Ta6InBi (space group Pm-3, no. 200) | hybrid DFT (HSE06) (remark: doubtful: it includes the strain energy of another functional's geometry) | enthalpy of formation 0.07 eV atom⁻¹
Tl2GeClBr3 (space group Immm) | PET-OMAD-S (machine-learned potential) (remark: without LO-TO splitting) | maximum zone-center phonon frequency (no LO-TO splitting) 130 cm^-1
Hf5Pd (space group Cmmm) | PET-OMAD-S (machine-learned potential) | volume 20.2 Å³ per atom
CsRbSnF6 (space group P312, no. 149) | PBEsol+D3(BJ) (remark: doubtful: it relaxed to a cell whose proportions differ from the given one's by over 8%) | effective mass of electrons 0.72 m_e
TiTa2Ge2 (space group P4/mbm) | DFT (PBEsol) | volume 16.0 Å³ per atom
CaIn2SrCl6 (space group R3, no. 146) | hybrid DFT (HSE06) | theoretical minimum direct energy gap 4.716 eV
Sn2GeN (space group P6_3/mmc, no. 194) | MACE-MPA-0 (machine-learned potential) | elastic tensor component C44 18.17 GPa | ν (Hill average) 0.423 | longitudinal sound velocity vl (polycrystalline) 3.219 km/s | speed of sound (shear waves, polycrystal) 1.174 km/s | θD from the mean sound velocity 147.8 K
Zr3Rh2Ga4 (space group P-6, no. 174) | hybrid DFT (HSE06) | electronic DOS in a window of about ±0.2 eV centered on the Fermi energy 0.238 states/eV per atom